DFT results

Formula	Space group	Theory	Remark	Result
Cu2CdSiTeS3	Cm	r²SCAN with spin–orbit coupling	The undoped crystal's own electrons and holes change the coefficient by 10 μV/K or more up to 10¹⁸ per cm³ at 900 K, and the second set's often at heavier doping and lower temperature too. Those values hang on the gap, and on giving electrons and holes the same relaxation time. r2SCAN usually makes a gap too narrow. HSE06 gives these bands a gap of 1.70 eV	undoped thermopower S at 600 K with relaxation time inversely proportional to the DOS -828 uV/K; undoped thermopower S at 900 K with relaxation time inversely proportional to the DOS -540 uV/K
AuAsS	Pca21, No. 29	HSE06 with spin–orbit coupling	-	undoped thermopower S at 600 K with relaxation time inversely proportional to the DOS -485 uV/K; undoped thermopower S at 900 K with relaxation time inversely proportional to the DOS -288 uV/K
NbPtGa	F-43m, No. 216	HSE06 with spin–orbit coupling	-	undoped thermopower S at 600 K with relaxation time inversely proportional to the DOS -279 uV/K; undoped thermopower S at 900 K with relaxation time inversely proportional to the DOS -257 uV/K
Ca2Sb2O2Se3	C2/m, No. 12	HSE06 with spin–orbit coupling	-	undoped thermopower S at 300 K with relaxation time inversely proportional to the DOS 566 uV/K; undoped thermopower S at 600 K with relaxation time inversely proportional to the DOS 313 uV/K; undoped thermopower S at 900 K with relaxation time inversely proportional to the DOS 230 uV/K